Crystal & Symmetry & Theory & net magnetization [μB/atom] \\
\hline
MnCl2·2H2O & C2/m & r2SCAN+U+rVV10 & 0.0 \\
Rb₃Bi₂Br₉ & C2, monoclinic & r2SCAN+rVV10 & 0.0 \\
V₅Pd & C2/m, monoclinic & DFT (PBE) & 0.0 \\
Fr₂YBr₅ & P4/mmm, tetragonal & r2SCAN+rVV10 & 0.0 \\
SnSe & P3m1 & vdW-DF-cx & 0.0 \\
Pb₂LuOsO₆ & P2₁/c, monoclinic & DFT (r2SCAN) & 0.0 \\
RbInO2 & R-3m & DFT (r2SCAN) & 0.0 \\
Cu₂PO₄ & C2/c, monoclinic & DFT (r2SCAN) & 0.0 \\
RbKFe₂S₄ & P-4m2, tetragonal & DFT (r2SCAN) & 0.0 \\
Al8C3N4 & R-3m & DFT (PBE) & 0.0 \\
Ga3SeS2 & C2/m & DFT (r2SCAN) & 0.0 \\
CsNaO₂ & P6₃/mmc, hexagonal & DFT (r2SCAN) & 0.0 \\
Ba₂Ag₅Zn₅ & Amm2, orthorhombic & DFT (r2SCAN) & 0.0 \\
Ti4NiP & P4/mcc & DFT (r2SCAN) & 0.0 \\
Y2Co15Cu2 & R-3m & DFT (r2SCAN) & 1.3 \\
Ca5Pt2Cd & I4/mcm & DFT (r2SCAN) & 0.0 \\
Zr₂NbCu & P4/nmm, tetragonal & r2SCAN+rVV10 & 0.0 \\
HIClO & P-1, triclinic & r2SCAN+D4 & 0.0 \\
Ca₃Mn₂Si₃O₁₂ & I4₁/a, tetragonal & r2SCAN+U & 0.0 \\
Ba5As3H & P63/mcm & r2SCAN+rVV10 & 0.0 \\
YV₆Sn₆ & P6/mmm, hexagonal & r2SCAN+rVV10 & 0.0 \\
aluminum oxybromide (AlOBr) & Pca2₁, orthorhombic & r2SCAN+D4 & 0.0 \\
Li₂BaSiSe₄ & I-42m, tetragonal & HSEsol & 0.0 \\
TaMoO₄ & P2/c, monoclinic & DFT (r2SCAN) & 0.0 \\
Ca₂PdSb & Fm-3m, cubic & r2SCAN+rVV10 & 0.0 \\
magnesium niobate (MgNb₂O₆) & P3, trigonal & r2SCAN+U & 0.0 \\
TlCaI₃ & R3c, rhombohedral & vdW-DF-cx & 0.0 \\
URh3B2 & P6/mmm & DFT (PBE) & 0.4 \\
CuGa₂Se₃Cl & Cm, monoclinic & r2SCAN+rVV10 & 0.0 \\
HfTi₃Al₂ & P-6m2, hexagonal & DFT (r2SCAN) & 0.0 \\
Al₂V₃Mo₇O₁₈ & P3, trigonal & r2SCAN+U & 0.0 \\
BaSrZrTiN4 & P4mm & DFT (r2SCAN) & 0.0 \\